Relaxed structures from a DFT study of Mg on Sc's site next to N on O's site in Sc2O3 (Ia-3)

They can include metastable forms and reference structures, such as a clean host or a free molecule. Learned potentials proposed many of the starting structures, and made any amorphous part.

A periodic cell (MgNO95Sc63, charge +1, net moment 1 μB), relaxed in DD-r2SCAN (23.5% exact exchange):
160
Lattice="0 9.7988 9.7988 -9.7988 -9.7988 0 0 -9.7988 9.7988" pbc="T T T"
O -3.877 -3.473 1.2
O -6.07 -5.979 1.511
Sc -7.339 -7.334 2.446
Sc -4.575 -4.943 2.468
Sc -2.534 -2.509 2.475
Sc -0.288 0.101 2.519
O -8.621 -8.728 3.403
O -6.068 -3.84 3.394
O -3.744 -1.081 3.374
O -1.085 -1.494 3.611
O -5.967 -8.284 3.74
O -3.828 -6.422 3.741
O -8.282 -6.062 3.837
O -3.393 -3.742 3.839
O -1.495 1.187 3.866
Sc -9.796 -7.318 4.575
Sc -4.922 -2.445 4.557
Sc -7.344 -9.446 4.906
Sc -2.441 -5.255 4.907
Sc -7.347 -4.554 4.903
Sc -2.462 -0.343 4.882
Sc -4.895 -7.325 5.237
Sc -0.003 -2.445 5.224
O -3.398 -8.618 5.949
O -1.506 -3.726 5.948
O -8.276 -10.96 5.961
O -6.411 -6.065 5.968
O -3.392 1.16 5.956
O -8.724 -8.283 6.067
O -1.065 -6.402 6.059
O -5.959 -3.389 6.066
O -3.834 -1.508 6.054
O -1.071 3.374 6.067
O -8.635 -13.611 6.405
O -6.065 -8.734 6.41
O -3.734 -5.957 6.411
O -8.624 -3.841 6.411
O -1.156 -1.061 6.359
Sc -7.333 -12.249 7.347
Sc -9.442 -9.803 7.345
Sc -4.599 -9.716 7.304
Sc -0.348 -4.889 7.35
Sc -7.341 -2.446 7.337
Sc -2.452 -2.443 7.34
Sc -4.554 -0.001 7.346
Sc -0.322 4.859 7.335
Sc -7.352 -7.339 7.361
Sc -2.435 -7.349 7.35
Sc -5.243 -4.897 7.354
Sc -2.452 2.434 7.352
O -8.643 -15.764 8.284
O -5.941 -10.885 8.331
O -1.145 -8.685 8.26
O -8.625 -5.981 8.29
O -3.736 -3.822 8.286
O -6.067 -1.06 8.293
O -1.158 1.043 8.285
O -8.694 -11.311 8.632
O -3.844 -8.358 8.632
O -5.951 -6.421 8.636
O -1.061 -3.37 8.628
O -8.732 -1.524 8.615
O -3.834 1.505 8.634
O -1.021 6.326 8.607
O -6.428 -13.549 8.737
O -8.273 -8.647 8.73
O -1.52 -6.051 8.738
O -6.412 -3.739 8.735
O -3.388 -1.165 8.727
O -1.512 3.707 8.739
N -2.915 -11.249 9.285
Sc -0.001 -7.356 9.442
Sc -4.952 -12.321 9.544
Sc -9.797 -7.368 9.457
Sc -4.907 -2.446 9.452
Sc -7.366 -15.06 9.798
Sc -7.333 -10.15 9.811
Mg -2.436 -9.149 9.82
Sc -7.333 -5.262 9.8
Sc -2.449 -4.535 9.8
Sc -7.37 -0.35 9.788
Sc -2.451 0.338 9.799
Sc -2.453 5.218 9.795
Sc -9.793 -12.245 10.148
Sc -9.757 -2.525 10.069
Sc -4.903 2.431 10.142
Sc -4.892 -7.359 10.164
O -1.992 -11.144 10.314
O -8.288 -3.74 10.847
O -8.285 -13.536 10.867
O -6.416 -8.636 10.868
O -3.377 -6.05 10.866
O -1.515 -1.166 10.871
O -6.428 1.152 10.873
O -3.388 3.707 10.861
O -8.74 -16.217 10.968
O -5.978 -11.322 10.991
O -1.039 -8.34 10.989
O -8.735 -6.409 10.962
O -3.841 -3.369 10.972
O -6.013 -1.513 10.967
O -1.067 1.506 10.965
O -8.635 -10.86 11.308
O -6.057 -5.964 11.316
O -1.164 -3.824 11.314
O -8.778 -1.083 11.266
O -3.743 1.044 11.313
O -1.173 6.016 11.297
O -3.747 -8.68 11.358
Sc -9.453 -14.694 12.248
Sc -5.237 -9.778 12.246
Sc -9.46 -4.903 12.245
Sc -2.45 2.433 12.247
Sc -7.36 -12.244 12.266
Sc -7.351 -7.347 12.254
Sc -2.46 -7.34 12.261
Sc -4.553 -4.888 12.25
Sc -7.369 -2.448 12.253
Sc -2.448 -2.444 12.26
Sc -5.258 -0.003 12.255
Sc -0.348 -0.001 12.253
O -8.637 -8.728 13.184
O -1.161 -5.952 13.197
O -6.07 -3.811 13.187
O -3.746 -1.061 13.235
O -1.169 3.838 13.172
O -8.734 -13.189 13.537
O -5.967 -8.278 13.54
O -3.835 -6.399 13.542
O -8.746 -3.384 13.524
O -1.066 -1.51 13.541
O -6.413 -10.959 13.643
O -8.291 -6.051 13.629
O -6.428 -1.161 13.634
O -1.511 1.161 13.643
O -3.397 -3.725 13.653
Sc -9.796 -7.347 14.347
Sc -4.9 -2.445 14.372
Sc -7.35 -9.444 14.7
Sc -2.456 -5.252 14.697
Sc -7.351 -4.547 14.698
Sc -2.439 -0.343 14.716
Sc -9.776 -12.245 15.041
Sc -4.904 -7.345 15.05
O -8.282 -10.959 15.759
O -6.412 -6.052 15.766
O -1.487 -3.751 15.751
O -8.734 -8.279 15.858
O -5.958 -3.385 15.867
O -3.82 -1.498 15.976
O -6.064 -8.727 16.213
O -3.733 -5.962 16.225
O -1.153 -1.079 16.212
Sc -7.35 -7.348 17.144
Sc -2.375 -2.507 17.114
Sc -9.465 -9.78 17.151
Sc -5.246 -4.902 17.152
O -3.733 -3.802 18.1
O -5.965 -6.414 18.436
O -8.28 -8.636 18.529

A periodic cell (MgNO95Sc63, charge +3, net moment 1 μB), relaxed in r2SCAN:
160
Lattice="0 9.8338 9.8338 -9.8338 -9.8338 0 0 -9.8338 9.8338" pbc="T T T"
O -1.634 -1.16 0.987
O -3.88 -3.408 1.17
O -6.089 -5.986 1.523
Sc -2.48 -2.426 2.444
Sc -0.379 0.012 2.434
Sc -7.366 -7.379 2.475
Sc -4.571 -4.918 2.474
O -8.68 -8.769 3.376
O -6.091 -3.845 3.404
O -3.758 -1.067 3.412
O -5.998 -8.319 3.736
O -3.854 -6.429 3.743
O -1.074 -1.511 3.721
O -8.312 -6.088 3.848
O -3.399 -3.745 3.846
O -1.52 1.178 3.842
Sc -4.906 -2.455 4.576
Sc -0.005 2.455 4.565
Sc -7.412 -9.492 4.886
Sc -2.453 -5.254 4.893
Sc -7.343 -4.592 4.917
Sc -2.458 -0.344 4.917
Sc -4.953 -7.344 5.218
Sc -0.017 -2.458 5.254
O -3.433 -8.622 5.945
O -8.31 -11.006 5.982
O -6.434 -6.093 5.984
O -1.509 -3.764 5.984
O -3.399 1.187 5.987
O -8.774 -8.32 6.082
O -1.106 -6.48 6.104
O -5.973 -3.412 6.095
O -3.841 -1.517 6.096
O -1.066 3.42 6.088
O -8.662 -13.683 6.436
O -6.106 -8.776 6.414
O -3.761 -5.978 6.44
O -8.649 -3.865 6.42
O -1.163 -1.076 6.432
Sc -7.391 -12.288 7.336
Sc -4.628 -9.758 7.282
Sc -2.572 -7.298 7.345
Sc -9.483 -9.832 7.375
Sc -7.389 -7.373 7.381
Sc -5.274 -4.916 7.398
Sc -0.347 -4.93 7.369
Sc -7.339 -2.505 7.389
Sc -2.453 -2.464 7.375
Sc -4.56 0.001 7.38
Sc -2.452 2.458 7.388
Sc -0.319 4.884 7.38
O -1.306 -9.192 8.21
O -8.663 -15.807 8.341
O -8.653 -5.986 8.316
O -3.738 -3.866 8.325
O -6.093 -1.07 8.309
O -1.165 1.07 8.319
O -5.9 -10.952 8.383
O -8.744 -1.531 8.645
O -1.112 6.459 8.602
O -8.714 -11.351 8.665
O -3.811 -8.503 8.705
O -5.959 -6.467 8.658
O -1.051 -3.442 8.67
O -3.842 1.519 8.67
O -6.506 -13.614 8.759
O -8.302 -8.669 8.765
O -1.522 -6.198 8.769
O -6.426 -3.759 8.773
O -3.392 -1.177 8.774
O -1.511 3.768 8.772
Sc -9.832 -7.381 9.489
Sc -4.901 -2.458 9.485
Sc -9.782 -17.137 9.584
Sc -5.138 -12.458 9.594
Sc -2.46 -4.58 9.842
Sc -2.458 0.345 9.839
Sc -7.382 -15.114 9.86
Sc -7.37 -10.171 9.856
Sc -7.372 -5.273 9.851
Sc -7.367 -0.371 9.859
Sc -2.459 5.281 9.852
Mg -2.493 -9.35 10.082
Sc -9.82 -12.297 10.183
Sc -4.918 -7.404 10.201
Sc -4.91 2.457 10.183
Sc -0.047 7.405 10.159
O -8.302 -13.577 10.921
O -6.447 -8.669 10.919
O -3.405 -6.084 10.893
O -8.339 -3.741 10.878
O -1.509 -1.177 10.931
O -6.452 1.171 10.886
O -3.402 3.76 10.889
O -8.766 -16.251 11.022
O -6.01 -11.356 11.045
O -1.065 -8.284 10.974
O -8.768 -6.431 11.004
O -3.833 -3.395 11.008
O -6.003 -1.523 10.994
O -1.064 1.517 11.004
O -8.709 -1.07 11.327
O -1.186 5.999 11.319
O -8.666 -10.891 11.357
O -6.084 -5.992 11.352
O -1.16 -3.85 11.36
O -3.754 1.073 11.357
O -3.79 -8.716 11.451
Sc -9.485 -14.748 12.304
Sc -7.378 -12.273 12.317
Sc -5.269 -9.811 12.326
Sc -7.386 -7.361 12.293
Sc -2.47 -7.359 12.304
Sc -9.493 -4.905 12.276
Sc -4.574 -4.916 12.287
Sc -7.406 -2.464 12.278
Sc -2.451 -2.479 12.291
Sc -5.293 0.002 12.266
Sc -0.35 0.013 12.292
Sc -2.457 2.478 12.265
O -8.675 -8.756 13.242
O -1.167 -5.971 13.237
O -6.095 -3.841 13.223
O -3.774 -1.066 13.211
O -1.172 3.863 13.233
O -8.767 -13.24 13.581
O -5.992 -8.295 13.602
O -3.851 -6.417 13.597
O -8.777 -3.397 13.572
O -6.444 -10.997 13.714
O -8.328 -6.077 13.686
O -3.406 -3.739 13.697
O -1.094 -1.483 13.685
O -6.449 -1.168 13.669
O -1.538 1.188 13.663
Sc -4.949 -2.468 14.383
Sc -0.008 2.471 14.393
Sc -2.563 -0.285 14.619
Sc -7.35 -9.451 14.721
Sc -2.466 -5.285 14.722
Sc -7.391 -4.56 14.729
Sc -9.746 -12.358 15.03
Sc -4.909 -7.372 15.113
O -8.349 -11.013 15.792
O -6.434 -6.068 15.825
O -1.489 -3.714 15.766
O -8.735 -8.288 15.923
O -5.98 -3.389 15.916
O -3.824 -1.506 15.95
O -6.095 -8.755 16.291
O -3.739 -5.936 16.297
O -1.246 -0.831 16.405
Sc -2.502 -2.669 17.083
Sc -9.211 -9.824 17.193
Sc -7.352 -7.326 17.208
Sc -5.289 -4.925 17.18
N -1.924 -0.435 17.544
O -3.804 -3.702 18.172
O -5.976 -6.419 18.498
O -8.377 -8.645 18.622

A periodic cell (MgNO95Sc63, charge +1, net moment 1 μB), relaxed in r2SCAN:
160
Lattice="0 9.8338 9.8338 -9.8338 -9.8338 0 0 -9.8338 9.8338" pbc="T T T"
O -3.894 -3.486 1.208
O -6.093 -5.998 1.517
Sc -7.364 -7.359 2.455
Sc -4.591 -4.961 2.478
Sc -2.543 -2.52 2.49
Sc -0.287 0.102 2.529
O -8.65 -8.762 3.415
O -6.092 -3.856 3.406
O -3.757 -1.082 3.387
O -1.086 -1.5 3.624
O -5.986 -8.313 3.752
O -3.843 -6.446 3.753
O -8.311 -6.086 3.853
O -3.406 -3.754 3.857
O -1.501 1.194 3.883
Sc -9.831 -7.343 4.591
Sc -4.941 -2.452 4.573
Sc -7.369 -9.479 4.925
Sc -2.449 -5.275 4.925
Sc -7.373 -4.569 4.921
Sc -2.47 -0.345 4.9
Sc -0.003 -2.454 5.244
Sc -4.911 -7.351 5.258
O -8.305 -11.001 5.98
O -3.408 -8.646 5.968
O -6.434 -6.089 5.988
O -1.512 -3.738 5.967
O -3.403 1.166 5.975
O -8.756 -8.312 6.091
O -1.067 -6.425 6.082
O -5.978 -3.4 6.09
O -3.85 -1.514 6.078
O -1.073 3.386 6.09
O -8.664 -13.662 6.429
O -6.087 -8.769 6.435
O -3.745 -5.975 6.434
O -8.652 -3.856 6.435
O -1.162 -1.062 6.383
Sc -4.614 -9.752 7.333
Sc -7.359 -12.293 7.373
Sc -9.474 -9.837 7.371
Sc -7.379 -7.365 7.388
Sc -2.442 -7.375 7.375
Sc -5.262 -4.915 7.381
Sc -0.351 -4.906 7.376
Sc -7.367 -2.455 7.363
Sc -2.461 -2.451 7.366
Sc -4.569 -0.001 7.372
Sc -2.461 2.444 7.379
Sc -0.324 4.879 7.361
O -8.672 -15.818 8.313
O -1.148 -8.717 8.286
O -8.653 -6 8.319
O -3.747 -3.838 8.315
O -6.091 -1.061 8.323
O -1.164 1.045 8.314
O -5.966 -10.923 8.361
O -8.766 -1.53 8.643
O -1.023 6.351 8.637
O -8.728 -11.352 8.661
O -3.86 -8.386 8.662
O -5.97 -6.444 8.666
O -1.062 -3.382 8.657
O -3.85 1.511 8.663
O -6.454 -13.598 8.768
O -8.302 -8.676 8.764
O -1.526 -6.074 8.771
O -6.435 -3.75 8.769
O -3.399 -1.171 8.761
O -1.517 3.72 8.774
N -2.941 -11.288 9.304
Sc -9.832 -7.394 9.489
Sc -0.001 -7.383 9.474
Sc -4.924 -2.455 9.485
Sc -4.97 -12.365 9.58
Sc -7.393 -15.115 9.833
Sc -7.359 -10.188 9.846
Mg -2.445 -9.19 9.848
Sc -7.358 -5.283 9.834
Sc -2.458 -4.55 9.835
Sc -7.396 -0.353 9.823
Sc -2.459 0.341 9.834
Sc -2.461 5.241 9.83
Sc -9.787 -2.537 10.107
Sc -9.828 -12.289 10.186
Sc -4.909 -7.385 10.203
Sc -4.92 2.44 10.179
O -2.015 -11.193 10.354
O -8.314 -13.583 10.904
O -6.441 -8.665 10.905
O -3.388 -6.073 10.903
O -8.315 -3.753 10.883
O -1.521 -1.171 10.907
O -6.452 1.159 10.91
O -3.399 3.719 10.898
O -8.774 -16.276 11.009
O -5.996 -11.361 11.034
O -1.042 -8.376 11.027
O -8.768 -6.432 11.002
O -3.856 -3.381 11.013
O -6.033 -1.518 11.008
O -1.068 1.512 11.006
O -8.664 -10.896 11.349
O -8.807 -1.087 11.306
O -1.178 6.038 11.338
O -3.76 -8.714 11.399
O -6.08 -5.983 11.358
O -1.169 -3.839 11.355
O -3.754 1.045 11.354
Sc -9.485 -14.747 12.292
Sc -7.387 -12.288 12.311
Sc -5.257 -9.811 12.29
Sc -7.377 -7.373 12.297
Sc -2.47 -7.368 12.304
Sc -9.493 -4.921 12.289
Sc -4.566 -4.906 12.294
Sc -7.394 -2.456 12.298
Sc -2.457 -2.452 12.303
Sc -5.278 -0.003 12.298
Sc -0.351 -0.001 12.297
Sc -2.459 2.442 12.29
O -8.666 -8.761 13.231
O -1.167 -5.971 13.243
O -6.093 -3.826 13.232
O -1.174 3.854 13.218
O -3.757 -1.062 13.281
O -8.768 -13.235 13.584
O -5.987 -8.306 13.587
O -3.85 -6.424 13.588
O -8.779 -3.396 13.571
O -1.067 -1.516 13.587
O -6.437 -11 13.695
O -8.32 -6.074 13.68
O -3.408 -3.738 13.704
O -6.452 -1.167 13.685
O -1.517 1.167 13.693
Sc -9.831 -7.374 14.397
Sc -4.918 -2.454 14.422
Sc -2.465 -5.272 14.75
Sc -7.376 -9.476 14.752
Sc -7.378 -4.561 14.75
Sc -2.449 -0.345 14.768
Sc -9.811 -12.288 15.097
Sc -4.921 -7.372 15.106
O -8.31 -11 15.813
O -6.436 -6.075 15.819
O -1.492 -3.762 15.805
O -8.767 -8.307 15.916
O -5.977 -3.396 15.925
O -3.837 -1.504 16.033
O -6.087 -8.761 16.272
O -3.745 -5.982 16.284
O -1.158 -1.079 16.268
Sc -9.496 -9.815 17.211
Sc -7.375 -7.374 17.205
Sc -5.267 -4.92 17.213
Sc -2.386 -2.513 17.173
O -3.745 -3.82 18.163
O -5.985 -6.438 18.501
O -8.307 -8.666 18.597
